Calculated properties

Within r²SCAN+U, NiV2O4(SeO3)2 in P-1 is found to have a calculated E_g (direct) of 2.46 eV.
Na3HfTaSi3O12 in Cc was studied in HSE06 hybrid DFT, where its cell volume per atom equals 13.3 Å3/atom.
Within r²SCAN+U, MgFeGe2O6 in C2/c is found to have a cell volume per atom of 11.2 Å3/atom.
Within r2SCAN meta-GGA, GdAgTe2 in P-421m is found to have an E_form of -1.07 eV/atom.
Al2(CN2)3 in R-3c was studied in HSE06+D3, where its E_form equals -0.46 eV/atom.
Rh2O3(II) was studied in r2SCAN meta-GGA, where its bulk modulus B_0 equals 263 GPa.
Within r2SCAN meta-GGA, Ca3Al in Pm-3m is found to have an E_form of -0.05 eV/atom.
TiCuGa2 in P4/mmm was studied in linear response in r²SCAN, where its electron-phonon interaction constant λ equals 0.22.